| Compound | Symmetry | Method | Result | measured |
|---|---|---|---|---|
| BaTcO$_3$ | Pm$\bar{3}$m, cubic | HSE06 | calculated smallest direct band-gap energy E$_g$,dir 2.79 eV; crystallographic density D$_x$ 7.25 g cm⁻³; E$_{hull}$ (compound itself excluded from the hull) -60 meV per atom | - |
| KMn$_2$H$_5$ | Cmmm, orthorhombic | r2SCAN | crystallographic density D$_x$ 2.86 g cm⁻³; E$_{hull}$ (compound itself excluded from the hull) 64 meV per atom; E$_{coh}$ 2.45 eV per atom | - |
| BiCuInSe$_4$ | C2/m, monoclinic | r2SCAN+rVV10 | crystallographic density D$_x$ 6.59 g cm⁻³; E$_{hull}$ (compound itself excluded from the hull) 34 meV per atom; E$_{coh}$ 3.31 eV per atom; total DOS at the Fermi energy 0.05 per eV per atom | - |
| ScTi$_2$N | Cmmm, orthorhombic | r2SCAN | shear modulus 74 GPa; elastic modulus (E) 187 GPa | - |
| Mn2CoPt | P4/mmm | r2SCAN | formation enthalpy -0.4 eV per atom | - |
| Mo$_3$GaC$_2$ | P6$_3$/mmc, hexagonal | r2SCAN | crystallographic density D$_x$ 8.74 g cm⁻³; E$_{hull}$ (compound itself excluded from the hull) 61 meV per atom; total DOS at the Fermi energy 0.47 per eV per atom | - |
| CaCu3Re4O12 | Im-3 | r2SCAN+U | formation enthalpy -1.6 eV per atom | - |
| SrZrO$_3$ (SZO) | P6$_3$/mmc, hexagonal | DD-r2SCANH with spin-orbit coupling | energy by which the lowest direct gap exceeds the band gap with the DD-r2SCANH functional 0.20 eV | - |
| TiP$_3$N$_6$ | P4$_3$2$_1$2, tetragonal | a learned potential, on a structure that the potential relaxed and DFT didn't | mean atomic volume of the structure optimised with a machine-learned potential and not with DFT 11.73 Å^3/atom; formation energy from a machine-learning potential on its own relaxed structure without DFT relaxation -0.546 eV per atom; ML-potential decomposition energy (negative if stable, structure relaxed by the potential and not by DFT) 71 meV per atom | - |
| B4CN4 | P3m1 | HSE06 | calculated smallest direct band-gap energy E$_g$,dir 4.89 eV | - |
| KSbF$_6$ (potassium hexafluoroantimonate) | Fm$\bar{3}$m, cubic | HSE06 | calculated smallest direct band-gap energy E$_g$,dir 8.01 eV | - |
| As$_4$Te$_6$ (arsenic telluride) | I$\bar{4}$, tetragonal | r2SCAN+D4 | formation enthalpy 0.1 eV per atom | As2Te3 (C2/m): formation enthalpy = -9 kcal/mol, or -0.0781 eV/atom (298 K) |
| Ba3ScInN4 | P-1 | r2SCAN | net spin moment 0.0 μ_B/atom | - |
| Bi2O3 | Ia-3 | r2SCAN+rVV10 | formation enthalpy -1.2 eV per atom | Bi2O3 (P21/c): formation enthalpy = -135.5 kcal/mol, or -1.175 eV/atom |
| Sc$_2$RhIr$_4$AlB$_2$ | P4/mbm, tetragonal | r2SCAN | formation enthalpy -1.0 eV per atom | - |
| Ta2ON2 | Pca21 | r2SCAN | volume per atom 11 Å^3/atom | - |
| Rb$_3$ZnSbSe | R3m, rhombohedral | HSE06 | calculated smallest direct band-gap energy E$_g$,dir 1.73 eV; bandgap calculated with spin–orbit coupling (SOC) 1.34 eV | - |
| Cu(SO$_2$)$_4$(AsF$_6$)$_2$ | P2$_1$/c, monoclinic | r2SCAN+rVV10 | crystallographic density D$_x$ 2.94 g cm⁻³; E$_{hull}$ (compound itself excluded from the hull) 39 meV per atom; E$_{coh}$ 3.81 eV per atom | - |
| Ba$_4$Zn$_5$Ge$_{29}$ | F$\bar{4}$3m, cubic | r2SCAN | net spin moment 0.0 μ_B/atom | - |
| AlGe$_2$N$_3$ | Cc, monoclinic | r2SCAN | volume per atom 12 Å^3/atom | - |
| CoAlO$_3$ | C2/m, monoclinic | r2SCAN+U | crystallographic density D$_x$ 4.77 g cm⁻³; E$_{hull}$ (compound itself excluded from the hull) 88 meV per atom | - |
| Nb6GaC4 | Cmcm | r2SCAN | volume per atom 13 Å^3/atom | - |
| Ga$_3$AlO$_6$ | P2/m, monoclinic | r2SCAN | formation enthalpy -2.4 eV per atom | - |
| Cs$_6$TeS | Imm2, orthorhombic | r2SCAN+rVV10 | crystallographic density D$_x$ 3.25 g cm⁻³; E$_{hull}$ (compound itself excluded from the hull) 71 meV per atom; E$_{coh}$ 2.16 eV per atom; total DOS at the Fermi energy 0.37 per eV per atom | - |
| SrFeSi2O6 | Pbcn | r2SCAN+U | largest atom-resolved magnetic moment 3.51 μB; saturation magnetic polarisation J$_s$ 0.00 T; energy by which FM order is favored over the best competing order -2 meV per magnetic atom | - |
| MnFe$_3$B$_2$ | Pmmn, orthorhombic | r2SCAN | bulk modulus 212 GPa | - |
| WFe$_3$C | P4/mmm, tetragonal | r2SCAN with spin-orbit coupling, self-consistent | MCA constant K from self-consistent r2SCAN calculations -7.22 MJ/m³; self-consistent r2SCAN magnetic anisotropy energy per magnetic atom -0.865 meV | - |
| Ba$_3$MoOSe$_4$ | Cm, monoclinic | r2SCAN | largest atom-resolved magnetic moment 1.87 μB; saturation magnetic polarisation J$_s$ 0.00 T | - |
| Zn$_2$Au$_2$O$_3$ | R$\bar{3}$m, rhombohedral | r2SCAN | volume per atom 12 Å^3/atom | - |
| Cu$_3$CdMnSbO$_6$ | C2, monoclinic | r2SCAN+U | bulk modulus 124 GPa | - |
| SrMg$_2$O$_3$ | C2/m, monoclinic | r2SCAN | calculated smallest direct band-gap energy E$_g$,dir 3.60 eV | - |
| ScMoFeRu$_3$Ga$_2$ | Cmme, orthorhombic | PBEsol | crystallographic density D$_x$ 9.57 g cm⁻³; E$_{hull}$ (compound itself excluded from the hull) 37 meV per atom; total DOS at the Fermi energy 0.70 per eV per atom | - |